Simulation summary

| Formula | Space group | System | Functional | Remark | Surface energy per unit area [J/m2] | measured |
|---|---|---|---|---|---|---|
| Sr3CoNbO7 | Aea2 | (111) surface | DFT (r2SCAN) | - | 1.0 | - |
| PbMn2O6 | P-31m, #162 | (0001) facet | r2SCAN+U | - | 1.2 | - |
| ZnSnSbP | I2_12_12_1, #24 | (101) facet | r2SCAN+rVV10 | may be polar | 0.7 | - |
| mercuric molybdate | C2/c, #15 | (010) facet | DFT (r2SCAN) | - | 0.4 | - |
| CdMn2O4 | I41/amd | (001) surface | DFT (r2SCAN) | - | 0.9 | - |
| Co3Si | P6_3/mmc, #194 | (10-10) facet | DFT (r2SCAN) | - | 1.8 | - |
| cubic zirconium oxide | Fm-3m, #225 | (111) facet | DFT (r2SCAN) | - | 1.1 | ZrO2 (monoclinic, P21/c): mean surface energy 3.4 J/m² (surface enthalpy, anhydrous surface, averaged over facets, calorimetry on nanoparticles) |
| MnCoSi2 | P2_1, #4 | (010) facet | DFT (r2SCAN) | - | 1.9 | - |
| Ra3RuO6 | C2/m, #12 | (11-3) facet | DFT (r2SCAN) | - | 0.5 | - |
| YRuO3 | Pnma, #62 | (121) facet | DFT (r2SCAN) | - | 1.6 | - |
| Zr2PbC | P6_3/mmc, #194 | (10-10) facet | DFT (PBEsol) | - | 1.6 | - |
| Pd5P | C2/m | (111) surface | DFT (r2SCAN) | - | 1.4 | - |